{"compound": "rhombohedral ZnMn₂SnO₆", "space_group": "R3", "system": "600 K", "method": "r2SCAN+U", "phononic part of the thermal conductivity [W m-1 K-1]": 2.8, "lattice thermal conductivity without isotope scattering [W m-1 K-1]": 2.8, "lattice thermal conductivity at a grain size of 100 nm [W m-1 K-1]": 2.3, "lattice thermal diffusivity αL [mm²/s]": 0.79, "constant-volume heat capacity [MJ/(m³ K)]": 3.56, "heat-capacity-weighted anharmonic linewidth (% of frequency)": 4.6}
{"compound": "trigonal CaZn₂N₂", "space_group": "P3̄m1", "system": "mobile holes (h⁺)", "method": "HSE06+SOC", "thermoelectric power (TEP) at 300 K with doping of 1e+18 per cubic centimetre [μV K⁻¹]": 526, "thermoelectric power (TEP) at 300 K with doping of 1e+19 per cubic centimetre [μV K⁻¹]": 330, "thermoelectric power (TEP) at 300 K with doping of 1e+20 per cubic centimetre [μV K⁻¹]": 149, "thermoelectric power (TEP) at 300 K with doping of 1e+21 per cubic centimetre [μV K⁻¹]": 60}
{"compound": "iridarsenite (iridium diarsenide)", "system": "600 K", "method": "r²SCAN", "frequency below which phonons contribute 50% of κL [1/cm]": 71, "frequency below which phonons contribute 90% of κL [1/cm]": 141}
{"compound": "Mg2Te3O8", "space_group": "C2/c", "method": "r²SCAN", "rms vibrational amplitude of Mg in the a direction at 298 K [angstrom]": 0.091, "rms displacement u_rms of Mg along [010] at T = 298 K [angstrom]": 0.085, "298 K rms displacement ⟨u_c²⟩^(1/2) of magnesium atoms [angstrom]": 0.085, "rms vibrational amplitude of Te in the a direction at 298 K [angstrom]": 0.084, "rms displacement u_rms of Te along [010] at T = 298 K [angstrom]": 0.084, "298 K rms displacement ⟨u_c²⟩^(1/2) of tellurium atoms [angstrom]": 0.081}